Calculated properties

amorphous InGaZnO4 (cooled at 270 K/ps), In atom (bonded to 5 O at 2.05 to 2.20 Å), defect-free, quenched sample 1 by LAK on r²SCAN geometries (remark: such values missed their lab check, which had only other elements; a learned potential made the glass; the sign means little, as η is near 1) => quadrupole coupling C_Q of ¹¹⁵In 179 MHz